A two-dimensional structure of monoclinic GeSSe (P2₁/c, monoclinic) (1 monolayer) was studied in rev-vdW-DF2, where its valence band maximum below the vacuum level equals 6.03 eV.

The (112̄0) surface plane of hexagonal SrHOCl (P6₃mc, hexagonal) (t_film = 6.2 Å) was studied in r2SCAN, where its valence band maximum below the vacuum level equals 5.90 eV.